First-principles data

Compound & System & Method & Remark & Effective correlation energy U_eff [eV] \\
\hline
nitrogen-on-oxygen substitutional defect in InGaZnO$_4$ (amorphous, low density, 5.24 g/cm³) & at an O site originally bonded to Ga at 1.83 Å, Zn at 1.98 Å, In at 2.05 Å & DD-PBE0 & a learned potential made the glass; not checked against measurements, and a related check on crystals missed; a single hole may be bound too weakly; one site in one model & 1.13 \\